Computed values

Crystal; Space group; Case; measured; Functional; Remark; E_form [eV per atom]
orthorhombic SrSnO3; Imma, #74; -; -; DFT-PBEsol; doubtful: it includes the strain energy of another functional's geometry; -2.29
hexagonal MoSeTe; P6_3mc, #186; -; -; PBE+D3(BJ); -; -0.47
orthorhombic SrEuSi3Ge; Imm2, #44; -; -; PET-OMat-S (machine-learned potential); -; -0.44
cubic Ba2ZrTiO6; Fm-3m, #225; -; -; PW91; doubtful: it includes the strain energy of another functional's geometry; -3.23
rhombohedral ZnGeN2; R3m, #160; -; -; DFT (LDA); doubtful: it includes the strain energy of another functional's geometry; -0.30
orthorhombic PbZr2SnO8; Cmm2, #35; -; -; DFT-PBEsol; -; -2.38
orthorhombic BaPbHfZrO6; Pmmm, #47; -; -; DFT-PBE; doubtful: it includes the strain energy of another functional's geometry; -3.00
rhombohedral Cu3TaSe3S; R3m, #160; -; -; DFT-PBE; -; -0.55
monoclinic V2TaAsS6; Cm, #8; 2D sheet, 1 layer; -; PET-OMAD-S (machine-learned potential); doubtful: it includes the strain energy of another functional's geometry; -0.75
monoclinic Zn2InAl3O8; Cm, #8; -; -; DFT-PBE; -; -2.26
cubic Al4SbAs3; P-43m, #215; -; -; PET-OMat-S (machine-learned potential); -; -0.37
hexagonal Nb3Te4; P6_3/m, #176; -; -; DFT-PBE; -; -0.48
rhombohedral MoSTe; R3m, #160; 2D sheet, 1 layer; -; DFT (LDA); -; -0.60
alpha-cristobalite GeO2; P4_12_12, #92; -; GeO2 (phase not stated): formation enthalpy = -580 kJ/mol (298 K); DFT (r2SCAN); -; -1.75
vacancy-ordered double perovskite Rb2PtCl6; Fm-3m, #225; -; formation enthalpy = -1245.6 kJ/mol, or -1.4344 eV/atom (298 K); DFT-PBE; -; -1.29
tetragonal Cs2Au2I5Cl; I4mm, #107; -; -; MACE-MPA-0 (machine-learned potential); -; -0.92
Sc4SeS5; -; sheet; -; DFT (r2SCAN); doubtful: it includes the strain energy of another functional's geometry; -1.98
rhombohedral Cs2LiInCl6; R-3m, #166; -; -; PBEsol+D3(BJ); doubtful: it includes the strain energy of another functional's geometry; -1.85
monoclinic Sb2AsPO8; Pm, #6; -; -; SevenNet-0+D3(BJ) (machine-learned potential); -; -1.64
Ag10SbPS8; Cm; -; -; SevenNet-0 (machine-learned potential); -; -0.09
orthorhombic InGaS2; Pmn2_1, #31; -; -; DFT-PBEsol; -; -0.57
orthorhombic Cu2MnGeS4; Pmn2_1, #31; -; -; rSCAN; doubtful: it includes the strain energy of another functional's geometry; -0.61
Zr4As5P3; Pm; -; -; DFT-PBEsol; -; -0.97
rhombohedral Mg3TeO6; R-3, #148; -; -; MACE-MPA-0 (machine-learned potential); -; -2.30